Simulation summary

With GGA-PBE, we obtain for trigonal Si6CGe5 (P3m1) a density of states within about 0.4 eV of the Fermi energy of 0.079 states/eV per atom.